{"formula": "Ga₂SrSi₂", "sg": "P3̄m1", "case": "(112̄0) surface, film thickness 6.3 Å", "xc": "MS-PBEl", "near-Fermi-level density of states (DOS, window half-width ≈ 0.2 eV) [states/eV per atom]": 0.232}
{"formula": "TiZr₂Si₂", "sg": "P4/mbm", "xc": "DFT-r2SCAN", "near-Fermi-level density of states (DOS, window half-width ≈ 0.2 eV) [states/eV per atom]": 0.930}
{"formula": "Pd₄RuSc₅", "sg": "P4/mmm", "case": "(110) surface, film thickness 6.9 Å", "xc": "BEEF-vdW", "remark": "doubtful", "near-Fermi-level density of states (DOS, window half-width ≈ 0.2 eV) [states/eV per atom]": 0.790}
{"formula": "Al₄CuPdCa₂", "sg": "Amm2", "case": "(010) surface, film thickness 6.2 Å", "xc": "DFT-r2SCAN", "near-Fermi-level density of states (DOS, window half-width ≈ 0.2 eV) [states/eV per atom]": 0.697}